Compound & Symmetry & System & Functional & Result \\
\hline
Ti35N36 & P3m1 & - & DFT-PBEsol & weighted surface energy of the Wulff shape 1.74 J/m2; percentage area of the main crystallographic form in the equilibrium habit 61 %; equilibrium crystal shape (ECS) flatness 2.86; particle elongation (Gibbs–Wulff construction) 1 \\
LaYbAsTe & P4/mmm & face: (0 0 1) & r2SCAN+rVV10 & weighted surface energy of the Wulff shape 0.63 J/m2; percentage area of the main crystallographic form in the equilibrium habit 62 %; equilibrium crystal shape (ECS) flatness 1.23; particle elongation (Gibbs–Wulff construction) 1; Wulff shape sphericity Ψ 0.80; E_form (5 nm NP) -1.612 eV per atom \\
CaB2O4(I) & - & - & DFT-r2SCAN & weighted surface energy of the Wulff shape 0.66 J/m2; percentage area of the main crystallographic form in the equilibrium habit 37 %; equilibrium crystal shape (ECS) flatness 1.72; particle elongation (Gibbs–Wulff construction) 1.13; Wulff shape sphericity Ψ 0.83; E_form (5 nm NP) -2.848 eV per atom \\
CsRbCa2HfNb2O10 & P21 & - & DFT-r2SCAN & weighted surface energy of the Wulff shape 0.20 J/m2; percentage area of the main crystallographic form in the equilibrium habit 85 %; particle elongation (Gibbs–Wulff construction) 1.12 \\
RbKNaFeF6 & F-43m & - & r2SCAN+U & weighted surface energy of the Wulff shape 0.50 J/m2; equilibrium crystal shape (ECS) flatness 1; particle elongation (Gibbs–Wulff construction) 1; Wulff shape sphericity Ψ 0.97; E_form (5 nm NP) -2.914 eV per atom \\
GeO2 & Pbcn & - & DFT-r2SCAN & weighted surface energy of the Wulff shape 1.40 J/m2; percentage area of the main crystallographic form in the equilibrium habit 25 %; equilibrium crystal shape (ECS) flatness 1.02; particle elongation (Gibbs–Wulff construction) 1.24; Wulff shape sphericity Ψ 0.94; E_form (5 nm NP) -1.689 eV per atom \\
O3-KCrO2 & - & - & r2SCAN+U & weighted surface energy of the Wulff shape 0.71 J/m2; percentage area of the main crystallographic form in the equilibrium habit 88 %; equilibrium crystal shape (ECS) flatness 1; particle elongation (Gibbs–Wulff construction) 1.04; Wulff shape sphericity Ψ 0.84; E_form (5 nm NP) -2.060 eV per atom \\
Hf2GaSb3 & P-4m2 & - & DFT-r2SCAN & weighted surface energy of the Wulff shape 1.02 J/m2; percentage area of the main crystallographic form in the equilibrium habit 22 %; equilibrium crystal shape (ECS) flatness 1.2; particle elongation (Gibbs–Wulff construction) 1; Wulff shape sphericity Ψ 0.94; E_form (5 nm NP) -0.333 eV per atom \\